Simulation summary

crystal  case  functional  remark  result
a-InGaZnO (In:Ga:Zn = 2:3:1)  O atom (bonded to 1 In and 2 Ga; 2.69 Å from the defect) at interstitial H (charge -1; as H on metal; nearest metals In at 1.9 Å, In at 1.9 Å, In at 2.8 Å, Ga at 3.0 Å and Ga at 3.1 Å)  HSE06 on r2SCAN geometries  such values missed their lab check; a learned potential made the glass; usually not the lowest form at this charge; includes a lasting rearrangement of the glass; the sign means little, as η is near 1  C_Q(¹⁷O) 4.78 MHz
amorphous gallium-zinc oxide (1:1 Ga:Zn)  O atom (bonded to 2 Ga and 2 Zn at 1.92 to 2.35 Å), defect-free, melt-quenched sample 5  DFT-r2SCAN  such values missed their lab check; a learned potential made the glass  C_Q(¹⁷O) -2.17 MHz; quadrupole asymmetry parameter η 0.57
amorphous indium-gallium oxide (1:5 In:Ga)  O atom (bonded to 1 In and 2 Ga at 1.82 to 2.14 Å) (the lower in coupling of 2 such), defect-free, melt-quenched sample 4  DFT-r2SCAN  such values missed their lab check; a learned potential made the glass  C_Q(¹⁷O) 4.45 MHz; quadrupole asymmetry parameter η 0.40
a-InGaZnO (In:Ga:Zn = 4:1:1)  O atom (bonded to 2 In and 1 Ga; 2.85 Å from the defect) at an O vacancy holding one H (charge +1; as H on metal; the missing O was bonded to 3 In; nearest metals In at 2.1 Å, In at 2.2 Å, In at 2.9 Å, In at 3.7 Å and In at 3.7 Å)  DFT-r2SCAN  such values missed their lab check; a learned potential made the glass  C_Q(¹⁷O) 5.44 MHz; quadrupole asymmetry parameter η 0.20
amorphous gallium-zinc oxide (1:2 Ga:Zn)  O atom (bonded to 1 Ga and 2 Zn; 3.43 Å from the defect) at interstitial H (charge -1; as H on metal; nearest metals Zn at 1.7 Å, Ga at 1.7 Å, Ga at 2.7 Å, Zn at 2.8 Å and Zn at 3.1 Å)  DFT-r2SCAN  such values missed their lab check; a learned potential made the glass; usually not the lowest form at this charge; the sign means little, as η is near 1  C_Q(¹⁷O) 2.98 MHz; quadrupole asymmetry parameter η 0.92
amorphous indium-zinc oxide (2:1 In:Zn)  O atom (bonded to 2 In and 2 Zn; 2.85 Å from the defect) at an O vacancy holding one H (charge +1; as H on metal; the missing O was bonded to 1 In and 2 Zn; nearest metals Zn at 1.9 Å, In at 1.9 Å, Zn at 2.4 Å, In at 3.4 Å and In at 3.5 Å)  DFT-r2SCAN  such values missed their lab check; a learned potential made the glass  C_Q(¹⁷O) 3.84 MHz; quadrupole asymmetry parameter η 0.24
amorphous indium-zinc oxide (1:2 In:Zn)  O atom (bonded to 2 In and 2 Zn; 2.45 Å from the defect) at an O vacancy with one H 2.9 Å away (charge -1; as H on metal; the missing O was bonded to 1 In and 3 Zn; the metals nearest to the vacant site are Zn at 1.5 Å, Zn at 1.6 Å, Zn at 1.9 Å, In at 2.7 Å and In at 2.9 Å)  LAK on r2SCAN geometries  such values missed their lab check; a learned potential made the glass; metals trap two of the electrons, and in HSE06 such forms are almost never as stable as charge +1  C_Q(¹⁷O) 2.66 MHz
amorphous In-Ga oxide (In:Ga = 3:1)  O atom (bonded to 3 In; 2.93 Å from the defect) at an O vacancy holding one H (charge +1; as H on metal; the missing O was bonded to 3 In and 1 Ga; nearest metals In at 2.1 Å, In at 2.1 Å, Ga at 2.4 Å, In at 2.6 Å and In at 3.6 Å)  DFT-r2SCAN  such values missed their lab check; a learned potential made the glass  C_Q(¹⁷O) 5.17 MHz; quadrupole asymmetry parameter η 0.53